Calculated properties

- diamond cubic Si (space group Fd-3m), Bi on Si's site next to interstitial C, charge +1, Cs symmetry, local vibrational mode: the 2nd highest of 3, mainly a stretch of Si-C: HSE06 at r2SCAN's lattice harmonic vibrational frequency (64-site supercell, single k-point) 962 cm⁻¹
- β-Si₃N₄(0001) with NH₂ and NH coverages of 6.0 and 6.0 nm⁻², band of the Mo-N stretch of N bonded to Mo and Si (mixed with the twist of NH2 bonded to two Si; one mode per cell) at the reacting site after the step N-H* + MoCl5 → N-MoCl4* + HCl, supercell cross-section 1.5 nm²: r2SCAN+rVV10 (remark: such values missed their lab check in r2SCAN+rVV10; the product may have lower forms) harmonic frequency ω 1087 cm⁻¹